Computed values

ordered In₀.₅Ga₀.₅As₀.₅P₀.₅ [#1] was studied in r2SCANh, where its energy of mixing from InGaP2 and InGaAs2 in the Cmmm structure equals 3.811 meV/atom.